rearranged form of bare monoclinic HfO2(001), after replacing 0.9 O per nm² by S, reaction O(surface) + 1/2 S2(g) → S(surface) + 1/2 O2(g), 1.05 nm² cell by rev-vdW-DF2//r2SCAN+rVV10 (remark: not checked against measurements) → mean reaction energy (from zero up to this coverage) 1.37 eV
adsorbed SiBr3I on the Si termination of C49-TiSi2(021) (indexed with a < c < b) by rev-vdW-DF2 (remark: this method missed its lab check on binding energies) → harmonic free energy of adsorption at 10 Pa (200 °C) 0.68 eV, harmonic free energy of adsorption at 10 Pa (300 °C) 0.93 eV, harmonic free energy of adsorption at 10 Pa (400 °C) 1.19 eV
dissociative electron attachment to gas-phase Rh(OAc) giving OAc⁻ and Rh by CCSD(T)//ωB97X-D3(BJ) (remark: not checked against measurements; a ground state's spin is unsure; an atom's spin-orbit lowering may be too small) → thermochemical threshold energy at 0 K 0.41 eV
encounter complex of MoOCl3 and SiCl2 preceding the gas-phase insertion that yields MoO(SiCl3)Cl2, doublet by ωB97X-D3(BJ) → Mo-Cl distance (bond that the reaction breaks) 2.44 Å, Mo-Cl Mayer bond order (bond that the reaction breaks) 0.62, Mo-Si distance (bond that the reaction forms) 3.50 Å, Mo-Si Mayer bond order (bond that the reaction forms) 0.03, Si-Cl distance (bond that the reaction forms) 2.33 Å, Si-Cl Mayer bond order (bond that the reaction forms) 0.65
elementary step CH3CH(C)NC(CH3)NCH(CH)CH3* + * → CH3CH(CH)NC(CH3)N* + CH3CHC* on Co(0001) by harmonic transition-state theory on optB88-vdW//rev-vdW-DF2 (remark: the same calculation in rev-vdW-DF2 missed its lab check on barriers) → log10 of the forward rate constant in s⁻¹ (200 °C) 7.4, log10 of the forward rate constant in s⁻¹ (300 °C) 8.4, log10 of the forward rate constant in s⁻¹ (400 °C) 9.2, log10 of the backward rate constant in s⁻¹ (300 °C, per site at unit coverages) 2.6
hydroxylated α-cristobalite SiO2(101) (single silanols, 4.9 OH/nm²), band of the bend of OH bonded to Hf and Si (mixed with the wag of NH2 bonded to Hf and N; 2 modes per cell) at the reacting site after the step O-HfCl3* + N2H4 → O-HfCl2(NHNH2)* + HCl (earlier: HfCl4 binds at O-H and loses Cl as HCl), 1.6 nm² cell by rev-vdW-DF2 (remark: not checked against measurements; the product may have lower forms) → infrared intensity (per cell, field normal to the surface) 290 km/mol
fluorine-terminated bixbyite-type In2O3(111) with a F surface density of 3.4 nm⁻², ligand transfer F* + BCl3 → Cl* + BFCl2, which hands Cl to a top In atom (originally bonded to 3 O and 3 F), 1.78 nm² cell by rev-vdW-DF2//r2SCAN+rVV10 (remark: r2SCAN+rVV10 missed its lab check on barriers; a higher saddle may lie on the way; a lower path may exist; the barrier may be largely the molecule's release from another site) → activation barrier (from the adsorbed state) 1.36 eV, transition-state energy (relative to the separated reactants) -0.11 eV, reverse barrier (from the adsorbed products) 0.97 eV, overall barrier (largest rise from any state to a later one, desorption included) 1.36 eV
zinc-blende SiGe (F-43m), interstitial C, an ordered alloy, charge -1, Cs symmetry, local vibrational mode: the 3rd highest of 3, mostly of atoms other than the defect's C by DFT-r2SCAN → harmonic wavenumber 491 cm-1, harmonic wavenumber (64-site cell, one k-point) 492 cm-1, harmonic wavenumber (¹³C in place of ¹²C at the defect's C) 490 cm-1
an isolated pair of neutral Rh and Ir atoms, lowest electronic state found, relative to the separate atoms by scalar-relativistic ωB97M-V (remark: not checked against measurements) → interaction energy (0.4 Å apart) 7804.7 eV, interaction energy (0.45 Å apart) 5405.9 eV, interaction energy (0.5 Å apart) 3835.1 eV, interaction energy (0.6 Å apart) 2082.0 eV, interaction energy (0.7 Å apart) 1194.3 eV, interaction energy (0.8 Å apart) 694.1 eV
porous organosilicate glass (SiCOH) with two methyl groups to three Si (modelled as Si27C18O45H54), reaction Si-CH3 + NH3 → Si-NH2 + CH4 of one molecule with one Si-CH3 bond, at one 1.84 Å bond picked for a low transition state and for a low product, with the attacked Si bonded to 3 O and 1 C, and the leaving C to 3 H and 1 Si at angles of 111°, 111° and 111° to the bond by PBE0-D3(BJ) on r2SCAN+rVV10 geometries (remark: barely checked against measurements; the glass is a bond-switching model; probably about 0.2 eV too low, to judge by coupled cluster on molecules) → transition-state energy (relative to the free gas and the empty glass) 1.99 eV, activation barrier (from the molecule's lowest state beside the bond) 2.37 eV
Cu2O(100) with 5.6 bridging OH per nm² (a model of copper's native oxide), inhibitor layer of butylphosphonic acid (bound by BuPO3H2 + OH* → PC4H10O3* + H2O), 1.43 nm² cell, 0.7 molecules per nm² by r2SCAN+rVV10 → mean length of the O-Cu bonds to the surface 1.88 Å, mean Bader charge of a molecule's largest adsorbed fragment -0.71 e, change in the cell's dipole moment from the uninhibited surface (positive if its positive end points outward) 0.17 e Å
aluminum nitride (AlN) (F-43m), B_Al at the (111) intrinsic stacking fault, charge 0 by HSE06 on r2SCAN geometries (VASP) (remark: not checked against measurements) → segregation energy (on the site nearest the fault plane, negative if bound) -0.073 eV
Ru (0001), bare, reaction MoCl5 → MoCl4* + Cl* at a full inhibitor layer of butylphosphonic acid (bound by BuPO3H2 → PC4H10O3* + ½ H2; 5.7 per nm²), less one molecule per cell,, 1.57 nm² cell, gas at 10 Pa by transition-state theory on rev-vdW-DF2//r2SCAN+rVV10 (remark: not checked against measurements; each molecule is taken to wait as the bound ion; from a constrained structure, not a true saddle; includes a rearrangement of the surface; other bonds change too; the adsorbed precursor is ionized, so this holds only at about one per cell; the inhibitors move aside, over an unknown barrier; the reference layer relaxed to a lower form; the top may be a constrained point on the way into the layer; with estimated vibrations) → log10 of the rate constant of the reaction from the adsorbed state in s⁻¹ (400 °C) -6.0
Mo (110), bare, bis(ethylbenzene)molybdenum adsorbed on a full inhibitor layer of 3-hexyne (bound by hexyne → C6H9* + ½ H2; 3.3 per nm²), 1.54 nm² cell by rev-vdW-DF2//r2SCAN+rVV10 (remark: not checked against measurements; a structure isn't fully relaxed) → molecular adsorption energy (negative if bound) -0.73 eV
low-density a-InGaZnO4 model with ρ = 4.75 g·cm⁻³, O atom (bonded to 1 In, 1 Ga and 1 Zn; to 2 In and 1 Ga without the defect; 2.87 Å from the defect) at an O vacancy holding one H (charge -1; as H on metal; the missing O was bonded to 2 In and 1 Zn; nearest metals Zn at 1.8 Å, In at 2.3 Å, In at 2.3 Å, Ga at 3.2 Å and Ga at 3.7 Å) by LAK on r2SCAN geometries (remark: such values missed their lab check; a learned potential made the glass; metals trap two of the electrons, and in HSE06 such forms are almost never as stable as charge +1; the sign means little, as η is near 1) → quadrupole coupling C_Q of ¹⁷O 4.51 MHz
disilicon dinitride oxide (Si2N2O) (Cmc2_1), Al replacing Si, net spin 2 μB at charge +1 and 1 μB at charge 0 by DFT-HSE06 → transition level above valence band (+1/0) 0.04 eV, transition level below conduction band (+1/0) 6.55 eV
antiparallel SnSe2 bilayer undergoing an interlayer translation from the AbC AcB to the AbC BaC registry, at -4% biaxial strain, sites lettered from the bottom, anions in capitals by optB86b-vdW (remark: the same calculation in r2SCAN+rVV10 missed its lab check; sensitive to the choice of valence shells) → width of a shear domain wall (Frenkel-Kontorova model) 3.68 nm
an isolated pair of neutral Se and Pd atoms, lowest electronic state found, spin-unrestricted by scalar-relativistic ωB97M-V (remark: the basis may hold a barely bound electron too tightly; unlike r2SCAN's) → net number of unpaired spins (0.35 Å apart) 2
gas-phase reaction AlMe2(NHMe) → AlHMe2 + HN=CH2 by ωB97M(2)//PBE0-D3(BJ) (remark: not checked against measurements; the saddle lies below the separated products) → activation enthalpy at 298 K (one step) 168.4 kJ/mol
an N dangling bond (backed by two Si) near the interface of Si3N4 on Si(001), 3.1 Å into the amorphous Si3N4 from interface 1 by TASK (remark: one site in one model; one charge is only metastable; the same calculation in HSE06 missed its lab check) → transition level above valence band of Si (+1/0) -1.94 eV
pair of neutral Lu and Tl atoms in vacuum, lowest electronic state found, head-on collision, by centre-of-mass energy by scalar-relativistic LDA (remark: not checked against measurements) → distance of closest approach (at 300 eV) 1.011 Å, distance of closest approach (at 1000 eV) 0.772 Å, distance of closest approach (at 3000 eV) 0.584 Å
native oxide of tungsten, modeled as amorphous WO3 with 4.1 OH per nm², reaction Ru(acac)2(CO)2 → Ru(acac)(CO)2* + acac* (Ru(acac)2(CO)2 = bis(acetylacetonato)dicarbonylruthenium), 1.46 nm² cell, gas at 10 Pa by transition-state theory on HSE06-D3(BJ)//r2SCAN+rVV10 (remark: r2SCAN+rVV10 missed its lab check on sticking probabilities; one patch of a glass that a learned potential made; the product can fall back, so it assumes a further step that takes 1 s; with estimated vibrations) → log10 of the net rate per site in s⁻¹, ignoring competing reactions (150 °C) -16.2, log10 of the net rate per site in s⁻¹, ignoring competing reactions (250 °C) -16.1, log10 of the net rate per site in s⁻¹, ignoring competing reactions (350 °C) -16.1, log10 of the net rate per site in s⁻¹, ignoring competing reactions (450 °C) -16.1
phenol adsorbed on hydroxylated monoclinic ZrO2(-111), with 4.5 bridging OH per nm², coverage 0.75 per nm², intact by r2SCAN+rVV10 (remark: at best metastable, as a reacted form is lower in r2SCAN+rVV10; a bond of the surface opens) → deformation energy of the surface 0.34 eV, deformation energy of the adsorbate 0.18 eV, interaction energy of the deformed adsorbate and surface -2.10 eV, nonlocal dispersion term of the adsorption energy -0.41 eV
one Fe atom on free-standing monolayer 1H-WS2 with a vacancy of one W and all its six S neighbours, where it lands by r2SCAN+rVV10 (remark: this method missed its lab check) → distance from the sheet's mid-plane 0.00 Å
gas-phase dissociative ionization e⁻ + MoOCl(NEt2) → MoCl(NEt2)⁺ (rearranged) + O + 2 e⁻ by ωB97M-V//ωB97X-D3(BJ) (remark: not checked against measurements; a ground state's spin is unsure) → thermochemical threshold energy at 0 K 13.05 eV
metal-ferroelectric-metal stack of (001)-oriented P4mm PbTiO3 and Pt(001) electrodes at zero bias, 16 cation planes thick, ending in TiO2 below and PbO above, fcc Pt strained to fit the film, abrupt single-domain model by TASK on r2SCAN+rVV10 geometries (remark: not checked against measurements; a band edge is near the Fermi level in r2SCAN+rVV10, so carriers may spill into the film; such voltages were far off in lab checks, mostly with the wrong sign) → built-in voltage (top electron barrier minus bottom, at zero displacement field) 0.65 V
gallium zinc oxide (amorphous, 1 Ga per 5 Zn), O atom (bonded to 1 Ga and 3 Zn at 1.87 to 2.03 Å), defect-free, quenched sample 1 by r2SCAN with semicore states (remark: such values missed their lab check; a learned potential made the glass; the sign means little, as η is near 1) → quadrupole coupling C_Q of ¹⁷O 2.50 MHz
bare Mo(110) vs. a-HfO2 (6.7 OH/nm²), initial uptake of tetrakis(dimethylamido)hafnium after the inhibitor acetylacetone (enol) (100 Pa; a full layer wherever it stays), precursor at 10 Pa by transition-state theory on optB88-vdW//r2SCAN+rVV10 (no better than guessing on published processes) (remark: r2SCAN+rVV10 missed its lab check on sticking probabilities; first steps on ideal surfaces, not a film's selectivity; one patch of a glass that a learned potential made; the limits are for a further step that takes 1 s or no time; this approach missed its lab check on selectivity; uptake on HfO2 may be too low; uptake on Mo(110) may be too high) → lower limit of log10 of the uptake rate on Mo(110) over that on HfO2 (150 °C) -13.1, lower limit of log10 of the uptake rate on Mo(110) over that on HfO2 (250 °C) -10.5, lower limit of log10 of the uptake rate on Mo(110) over that on HfO2 (350 °C) -8.8, upper limit of log10 of the uptake rate on Mo(110) over that on HfO2 (150 °C) -7.0, upper limit of log10 of the uptake rate on Mo(110) over that on HfO2 (250 °C) -2.8, upper limit of log10 of the uptake rate on Mo(110) over that on HfO2 (350 °C) -1.6
adsorbed CH2CCO on Rh(111) by optB88-vdW//rev-vdW-DF2 (remark: the same calculation in rev-vdW-DF2 missed its lab check on binding energies) → harmonic free energy of adsorption at 10 Pa (200 °C) -1.64 eV, harmonic free energy of adsorption at 10 Pa (300 °C) -1.36 eV, harmonic free energy of adsorption at 10 Pa (400 °C) -1.08 eV
indium gallium oxide (amorphous, 3 In per 1 Ga), O atom (bonded to 2 In and 1 Ga; 3.17 Å from the defect) at interstitial H (charge -1; as H on metal; nearest metals In at 1.9 Å, In at 2.0 Å, In at 3.2 Å, In at 3.4 Å and In at 3.5 Å) by LAK on r2SCAN geometries (remark: such values missed their lab check; a learned potential made the glass; usually not the lowest form at this charge) → quadrupole coupling C_Q of ¹⁷O 4.56 MHz
dissociative ionization of gaseous Te(NH2)2 to Te(NH2)⁺ + NH2 + 2e⁻ by electron impact by CCSD(T)//ωB97X-D3(BJ) (remark: not checked against measurements; a ground state's spin is unsure) → thermochemical threshold energy at 0 K 10.46 eV
Ge–H bond scission by HF2⁻(aq) in the SiGe model cluster GeH2(SiH3)–H, 3 further explicit waters, etchant at 1 mol/L, direct path with no adduct by ωB97M-V/C-PCM//B3LYP-D4 (remark: this method missed its lab check; the change with temperature is unreliable; ωB97M-V's barriers for Ge and SiGe are far above those from measured etch rates) → log10 of the Eyring rate per bond in s⁻¹ (80 °C, 1 mol/L of etchant) -8.1